At the r²SCAN+U level, orthorhombic thulium manganite shows a hole effective mass along the b axis of 1.7 m0, an a-axis hole effective mass of 2.6 m0 and a m_h* (∥ c) of 4.8 m0.

At the r2SCAN meta-GGA level, BaSrRh₂In₄ (#38) shows a R(450 nm) of 44 %, a R(550 nm) of 50 %, a R(633 nm) of 52 % and a R(650 nm) of 54 %.